formula; space group; case; functional; remark; result
CaPbTi2O6; I4mm; -; DFT (PBE); -; E_f -2.70 eV/atom
HfSi2O6; C222, No. 21; 2 GPa; DFT-LDA; -; electron band mass 0.56 m0
TiNi4GeO8; F-43m, No. 216; (111) in-plane biaxial strain of +2.25%, no out-of-plane cell relaxation; DFT (PBEsol); doubtful; energy difference ΔE with respect to the unstrained lattice 13.11 meV per atom
InSe (indium selenide); -; freestanding sheet, both in-plane lattice constants changed by -0.5%; DFT (PBE); without LO-TO splitting; highest-frequency Γ mode without LO–TO splitting 219 cm⁻¹
Y3Sc4InN8; Pmmm; -; hybrid DFT (HSE06); -; computed Eg^dir 1.244 eV
Mg2ZnO3; P-3m1; -1.2% uniaxial strain along [0001]; RPBE+D4; without LO-TO splitting; highest-frequency Γ mode without LO–TO splitting 615 cm⁻¹
GeO2; P6_422, No. 181; cell parameters taken from TiO2; rigid-ion Morse (force field); -; frequency of the lowest Γ-point optical mode (negative values denote imaginary frequencies) 126.7 cm⁻¹
ScSbSTe2; R3m; -; PBE+D3(BJ); -; E_f -0.83 eV/atom
intermetallic PtAu; P4/mmm, No. 123; -; DFT (PBE); without LO-TO splitting; highest-frequency Γ mode without LO–TO splitting 166 cm⁻¹
intermetallic CoAl4; I4/m, No. 87; -; DFT (PBE); -; average DOS within approximately ±0.2 eV of the Fermi level 0.459 states/eV per atom
HfVS4 (hafnium vanadium sulfide); P-6m2, No. 187; (0001)-plane biaxial strain: +0.8%; PBE+D3(BJ); -; "average DOS within approximately ±0.2 eV of the Fermi level 0.321 states/eV per atom; spin polarisation near the Fermi level -52.31 %; highest spin magnetic moment among all atomic sites 0.826 μ_B; energy difference ΔE with respect to the unstrained lattice 1.495 meV per atom; average in-plane normal stress (+ tensile, − compressive) 1.624 GPa"
ordered Zn0.5Cd0.5O; P4/mmm, No. 123; (100) in-plane biaxial strain of +3.6%, no out-of-plane cell relaxation; DFT (r2SCAN); without LO-TO splitting; highest-frequency Γ mode without LO–TO splitting 413 cm⁻¹